Calculated properties

r2SCAN predicts that the (015) surface of Na3AgCd2Bi2O (space group Immm) has a workfunction of 3.53 eV.

r2SCAN gives Mg2Ta2O5 (space group P-3) a mass density of 8.11 g/cc, an energy relative to competing phases of 53 meV atom⁻¹, a cohesive energy of 6.50 eV per atom and a density of states at the Fermi level of 0.03 per eV per atom.

HSE06 predicts that Ca2MgZnAs2Cl2 (space group P3m1, No. 156) has a theoretical direct band gap of 2.20 eV, a mass density of 3.08 g/cc and an energy relative to competing phases of 12 meV atom⁻¹.

r²SCAN+rVV10 gives Co2PdBi (space group P3, No. 143) a formation energy from the elements of -0.06 eV per atom.

r2SCAN gives Ta3SiBi2 (space group P-1) a magnetization M of 0.00 Bohr magnetons per atom.

PBEsol predicts that the (11-24) surface plane of ZrN (space group P6_3/mmc, No. 194) has a workfunction of 2.83 eV. Experimentally, ZrN (Fm-3m) has a work function of 3.9 eV.

PBEsol gives the (111) surface of VFe (space group I4/mcm) a workfunction of 4.36 eV.

r2SCAN predicts that the (10-12) surface plane of LaMoN3 (space group P31c, No. 159) has a surface formation energy of 0.99 J/m^2.

r2SCAN gives CuZn (space group P2_13, No. 198) a K0 of 125 GPa. Measurements on CuZn (Pm-3m) find a bulk modulus of 116 GPa.

r2SCAN gives Tl3LuMg2Cd4Zn6Sc2S18 (space group P-3m1, No. 164) (spin polarisation off) a volume per atom of 22.2 A^3/atom.

r²SCAN+rVV10 gives HgBe4Se5 (space group P2_1, No. 4) a volume per atom of 19.0 A^3/atom.

r2SCAN gives Mn2GaGe (space group I4/mmm, No. 139) a modulus of elasticity in shear of 51 GPa and a tensile modulus of 129 GPa.